{"compound": "CdAlSbS", "space_group": "#29", "system": "light: sun, lifetime: 1, gap: HSE06, bands: semilocal", "method": "AMSET (on r2SCAN's bands)", "electron mobility (μ_e) of the cell's absorber [cm2/V·s]": 487.3, "μ_h in the photovoltaic cell [cm2/V·s]": 62.3}
{"compound": "ZnSe2", "space_group": "#113", "system": "light: sun, lifetime: 1, gap: HSE06, bands: semilocal", "method": "AMSET (on r2SCAN's bands)", "electron mobility (μ_e) of the cell's absorber [cm2/V·s]": 111.6, "μ_h in the photovoltaic cell [cm2/V·s]": 51.6}
{"compound": "Cd3Te2S", "space_group": "#156", "method": "AMSET (on r2SCAN's bands)", "electron mobility (μ_e) of the cell's absorber [cm2/V·s]": 474.7, "μ_h in the photovoltaic cell [cm2/V·s]": 92.6}
{"compound": "GeAsSe", "space_group": "#52", "method": "AMSET (on r2SCAN's bands)", "electron mobility (μ_e) of the cell's absorber [cm2/V·s]": 73.5, "μ_h in the photovoltaic cell [cm2/V·s]": 9.6}
{"compound": "TiSn9O20", "space_group": "C2/m", "method": "AMSET (on r2SCAN's bands)", "electron mobility (μ_e) of the cell's absorber [cm2/V·s]": 224.7, "μ_h in the photovoltaic cell [cm2/V·s]": 15.6}
{"compound": "InGeTe3", "space_group": "#148", "system": "light: 638, lifetime: 1, gap: HSE06, bands: semilocal", "method": "AMSET (on r2SCAN's bands)", "electron mobility (μ_e) of the cell's absorber [cm2/V·s]": 148.0, "μ_h in the photovoltaic cell [cm2/V·s]": 168.9}
{"compound": "MgHg2Cd2Te5", "space_group": "#119", "method": "AMSET (on r2SCAN's bands)", "electron mobility (μ_e) of the cell's absorber [cm2/V·s]": 801.8, "μ_h in the photovoltaic cell [cm2/V·s]": 30.6}
{"compound": "AuInSe2", "space_group": "#43", "system": "light: 520, lifetime: 1, gap: HSE06, bands: semilocal", "method": "AMSET (on r2SCAN's bands)", "electron mobility (μ_e) of the cell's absorber [cm2/V·s]": 94.8, "μ_h in the photovoltaic cell [cm2/V·s]": 3.6}
{"compound": "vaterite-type ErBO3", "space_group": "#15", "method": "AMSET (on r2SCAN's bands)", "electron mobility (μ_e) of the cell's absorber [cm2/V·s]": 9.3, "μ_h in the photovoltaic cell [cm2/V·s]": 4.4}
{"compound": "Ag2S3", "space_group": "#43", "method": "AMSET (on r2SCAN's bands)", "remark": "relaxed again to a c axis 9% shorter than its try's", "electron mobility (μ_e) of the cell's absorber [cm2/V·s]": 22.3, "μ_h in the photovoltaic cell [cm2/V·s]": 18.0}
{"compound": "GaTeCl", "space_group": "#58", "method": "AMSET (on r2SCAN's bands)", "electron mobility (μ_e) of the cell's absorber [cm2/V·s]": 21.4, "μ_h in the photovoltaic cell [cm2/V·s]": 25.4}
{"compound": "anti-K2NiF4-type Ca4As2O", "method": "AMSET (on r2SCAN's bands)", "electron mobility (μ_e) of the cell's absorber [cm2/V·s]": 62.3, "μ_h in the photovoltaic cell [cm2/V·s]": 21.3}